Formula & Symmetry & Case & Functional & Result \\
\hline
BaCuCrAs2 & I-4m2 & magnetic ordering: 120° spiral & PBEsol & net magnetic moment 0.0 μB/atom \\
Cd6ZnS2Se5 & R3m & (0001) in-plane biaxial strain of -1.2% & Stillinger-Weber (force field) & energy relative to the unstrained cell 2.998 meV/atom; mean in-plane stress, positive in tension -1.558 GPa \\
La2NiZn3 & Pmm2 & - & optB88-vdW & density of states within about 0.2 eV of the Fermi level 0.821 states/eV per atom \\
pyrite-type SiN2 & - & +2.4% strain applied along the [001] axis & PBEsol & volume 7 Å³/atom \\